DFT results

AM05 predicts that Fe<sub>4</sub>Pt<sub>3</sub> (R3, no. 146) (remark: doubtful: it includes the strain energy of another functional's geometry) has a formation energy of -0.1 eV/atom.
WC predicts that BaGe3Te4 (Pm) has an onset of strong absorption (10 per μm) of 1.069 eV, a reflectance at 589 nm of 47.95 %, a refractive index at 589 nm of 4.272, an extinction coefficient at 589 nm of 2.245, a refractive index at 193 nm of 1.113 and an extinction coefficient at 193 nm of 1.868.
PBEsol predicts that CaO<sub>8</sub>P<sub>2</sub>Si (C2/c, no. 15) (-3.6% axial strain along [001] at fixed cross-section) has a theoretical band gap of 5.7 eV.
MS0 gives MoV<sub>7</sub> (P4/mmm, no. 123) a volume of 14 Å³/atom.